r²SCAN run on cubic TiAu₃ (space group Pm3̄m) (remark: without LO-TO splitting) finished: highest zone-center phonon frequency = 174 cm⁻¹
r²SCAN run on tetragonal In₄PSb₃ (space group P4̄m2) finished: volume = 32.6 Å³ per atom